Calculated properties

## BeMgO2 (P3m1), (11-20) surface, 4.5 Å film
DFT (PBEsol) results
remark: doubtful: it includes the strain energy of another functional's geometry
γ_surf: 1.2 J/m2

## AlCu (C2/m), (001) surface, 13.0 Å film
EAM (force field) results
γ_surf: 1.5 J/m2

## trigonal In₂GaP₂As (P3m1, no. 156), (112̄0) surface, film thickness 4.1 Å
DFT (PBEsol) results
γ_surf: 0.5 J/m2

## rhombohedral CdInAlO₄ (R3m, no. 160), (112̄0) surface, film thickness 5.0 Å
DFT (PBE) results
remark: doubtful: it includes the strain energy of another functional's geometry
γ_surf: 1.0 J/m2

## MnP-type NiSi (Pnma), (001) surface, 11.0 Å film
optB88-vdW results
remark: doubtful: it includes the strain energy of another functional's geometry
γ_surf: 2.0 J/m2

## CdBiO2Br (P21/m), (010) surface, 4.2 Å film
PBE+D3(BJ) results
remark: doubtful: it includes the strain energy of another functional's geometry
γ_surf: 0.5 J/m2

## rhombohedral Fe₅Ni (R3̄m, no. 166), (112̄0) surface, film thickness 3.9 Å
MACE-MPA-0 (machine-learned potential) results
γ_surf: 1.2 J/m2

## L10 NiFe (P4/mmm), (110) surface, 10.5 Å film
DFT (r2SCAN) results
remark: doubtful: it includes the strain energy of another functional's geometry
γ_surf: 2.6 J/m2